Simulation summary

According to HSE12s, the CaFeGe₂Mn (100) surface (I-4m2, #119) (3.9 Å thin film) (remark: doubtful) has a work function of 3.8 eV.
At the PBEsol+D3(BJ)+SOC level, the GaPd₂Sc₂ (001) surface (Immm, #71) (11.5 Å thin film) shows a work function of 2.8 eV.
At the r²SCAN level, Ir substituting for Nb in a sheet of PdNb2Te6 (1 in 6) (remark: doubtful) shows a work function of 4.7 eV.
According to WC, the Al₂CoRh (110) surface (Fm-3m, #225) (12.3 Å thin film) has a work function of 5.0 eV.
At the HISS+SOC level, the (101) surface of MoNi4 (I4/m) (8.9 Å film) shows a work function of 4.6 eV.
According to r²SCAN, the As₂SSc₆ (110) surface (C2/m, #12) (10.6 Å thin film) has a work function of 3.4 eV.
According to vdW-DF2, the (11-20) surface of V2CGe (R3m) (8.8 Å film) has a work function of 4.5 eV.
According to HSE06, the InPt₄Sc₃ (10-10) surface (R-3m, #166) (4.0 Å thin film) has a work function of 3.5 eV.